{"compound": "InFeIr2O7", "space_group": "Imma", "method": "DFT-LDA", "remark": "not the ground state; doubtful: it includes the strain energy of another functional's geometry", "mixing energy relative to In2Ir2O7 and Fe2Ir2O7 in the Fd-3m structure [meV per atom]": -11.24}